DFT results

Calculations on the reaction O-H* + SiMe3(NC4H8) → O-SiMe3* + pyrrolidine (first ligand exchange) on α-cristobalite SiO2(101) with 4.9 Q3 silanols (single Si-OH) per nm² (1.63 nm² simulation cell) with ωB97M-V//r²SCAN+rVV10 with a CCSD(T) cluster correction (remark: not checked against measurements; includes a rearrangement after desorption; the by-product is still bonded) yield a desorption energy of the gas-phase product of -0.24 eV.